Computed values

wurtzite SiGe (P63mc), (11-20) surface, 11.9 Å film, hydrogen-capped
functional: LDA
remark: doubtful: it includes the strain energy of another functional's geometry
γ (relative to bulk and molecular H₂): 0.178 J m-2

SnCu₃ (P6₃/mmc), (0001) slab, 8.5-Å-thick slab
functional: LDA
remark: doubtful: it includes the strain energy of another functional's geometry
E_surf: 1.29 J m-2

HfSSe (C2/m), freestanding sheet, 1L nanosheet
functional: r2SCAN+rVV10
calculated minimum direct band gap: 1.125 eV

SnCd₂O₄, film, in (010) orientation,, thickness ≈ 10 Å
functional: SCAN
ionisation energy: 6.16 eV